DFT results

compound  symmetry  method  density of states at the Fermi level with spin-orbit coupling [per eV per atom]  atomization energy per atom with SOC [eV atom⁻¹]
HfMn4P2  P4_2/mnm  r²SCAN  0.73  4.31